Calculated properties

With DD-PBE0 on HSE06 geometries, we obtain for an interstitial Ag atom in monoclinic HfO₂ [P2₁/c] (charge 0, spin 1/2, about C1 symmetry, nucleus: O with 3 Hf at 2.03 to 2.15 Å, 2.56 Å from the atom with the most spin) (remark: this charge is never the stable one; the sign means little, as η is near 1) a ¹⁷O quadrupole coupling constant of 0.73 MHz. With ωB97X-D3(BJ), we obtain for gaseous SbMe2(NHtBu) (name: (tert-butylamido)dimethylantimony) an E_ZPE of 5.761 eV. Calculations on a substitutional Pt dopant in cubic diamond (C) (net spin 3 μB at charge -1 and 2 μB at charge -2) with HISS (remark: from an extrapolated curve; such barriers missed their lab check, and real ones can be far lower) yield a classical barrier to electron trapping by the defect in charge state -1, from configuration-coordinate curves of 0.00 eV. Calculations on cyclo[C(CH₃)(SiI₃)CHCHCHCH] adsorbed on Si-terminated ZrSi₂(021) (axes c < a < b) with detailed balance with unit sticking on optB88-vdW//rev-vdW-DF2 (remark: the same calculation in rev-vdW-DF2 missed its lab check on binding energies) yield a log10 of the rate constant for desorption in s⁻¹ at 200 °C of 6.2, a log10 of the rate constant for desorption in s⁻¹ at 300 °C of 8.6 and a log10 of the rate constant for desorption in s⁻¹ at 400 °C of 10.2. Calculations on MoO(OH)Br₂* + H* → MoOBr₂* + H₂O* on Mo(111) with rev-vdW-DF2 (remark: an H atom lies under the surface at this top, so a lower path may exist; the barrier may be far too high, as the path may not begin at the reactant's lowest pose; DFT didn't follow the whole path) yield a dTS(Mo-O), breaking bond of 2.20 Å, an O-H bond length in the transition state (forming bond) of 2.21 Å, an abs(ν_imag) at the TS, rigid slab of 566 cm⁻¹, a net Bader charge of the adsorbate at the transition state of -2.14 e and a zero-point energy correction to the forward activation energy of 0.02 eV. With DFT (PBEsol), we obtain for Ge at the Σ5 (210)[001] symmetric tilt grain boundary in fcc Ir (one solute atom per 0.83 nm²) (remark: the same calculation in r2SCAN missed its lab check) a minimum segregation energy over all sites, relative to a substitutional site in bulk Ir (negative if bound) of -1.25 eV. With a mean-field microkinetic model on RPBE//rev-vdW-DF2 (worse than guessing on published processes), we obtain for thermal ALD of CuAl2 on Al-terminated θ-CuAl2(001) from Cu(hfac)(cod), then AlH(CH3)2 (doses: 10 Pa for 2 s then 100 Pa for 10 s, with 5 s purges, cod: 1,5-cyclooctadiene, hfac: hexafluoroacetylacetonate) (remark: this model missed its lab check; the precursor already loosens a ligand as it lands; the model has no sink for the precursor's carbon, so any that stays limits growth; some by-products' volatility is assumed; saturation is unsure, as dense layers rebuild the surface; the cycles deposit an excess of the co-reactant's metal, with solid Al2O3 favoured; the co-reactant alone keeps depositing its own metal) a net per-cycle Al growth at 200 °C of 320 atoms/nm², a net per-cycle Cu growth at 200 °C of 0.00 atoms/nm², a net per-cycle Al growth at 300 °C of 1100 atoms/nm² and a net per-cycle Cu growth at 300 °C of 0.00 atoms/nm². With harmonic transition-state theory on r2SCAN+rVV10//rev-vdW-DF2, we obtain for the conversion of Ta(CH₃O)₅(NH)* to Ta(CH₃OH)(CH₃O)₄N* on N-terminated ε-TaN(101̄1) (remark: the same calculation in rev-vdW-DF2 missed its lab check on barriers) a log10 kf(200 °C) in s⁻¹ of 1.2, a log10 kf(300 °C) in s⁻¹ of 3.3, a log10 kf(400 °C) in s⁻¹ of 4.8 and a log10(k_−1/s⁻¹), reverse step, T = 300 °C of 9.5.